HSE06 hybrid DFT gives C5H6O4Zn (space group P2/c) a theoretical least direct gap of 6.85 eV and a theoretical band gap with spin-orbit coupling of 6.76 eV.
HSE06 hybrid DFT predicts that SnOF2 (space group P21) has a theoretical least direct gap of 3.24 eV, a theoretical band gap with spin-orbit coupling of 3.15 eV and a theoretical least direct gap with spin-orbit coupling of 3.24 eV.
r²SCAN+rVV10 gives BaTeF (space group C2/m) a bulk modulus of 40 GPa.
r2SCAN meta-GGA gives Gd3Si2S8Cl (space group C2/c) a field gradient Vzz (Si) of -1.02 ×10²¹ V/m², a field gradient's asymmetry (Si) of 0.40, a field gradient Vzz (Cl) of -4.33 ×10²¹ V/m², a field gradient's asymmetry (Cl) of 0.59, a quadrupole coupling size (Cl) of 8.54 MHz and a highest NQR line (Cl) of 4.51 MHz.